crystal & symmetry & expt. & functional & result \\
\hline
NbRuRhAl & #99 & - & PBEsol & Θ$_D$ (elastic) 431.1 K \\
RuRhNiAl3 & P4mm & - & LDA & electronic DOS in a window of about ±0.2 eV centered on the Fermi energy 0.258 states/eV per atom \\
WZ indium monoarsenide & - & InAs (F-43m): Poisson's ratio = 0.28 (polycrystal), longitudinal speed of sound = 4.35 km/s, transverse speed of sound = 2.35 km/s; InAs (sphalerite, F-43m): Debye temperature = 249 K (0 K); InAs (zinc blende, F-43m): microindentation hardness = 330 kgf/mm², or 3.24 GPa (20 g load, PMT-3 microhardness tester) & PBEsol & elastic stiffness coefficient c$_{44}$ 21.19 GPa; polycrystalline Poisson's ratio ν (Hill average) 0.299; empirical-model Hv 3.882 GPa; polycrystalline longitudinal elastic wave velocity v$_l$ 4.010 km/s; shear sound speed (polycrystalline) 2.146 km/s; Θ$_D$ (elastic) 234.4 K \\
NbW & #221 & - & PBEsol & B$_0$ 251 GPa \\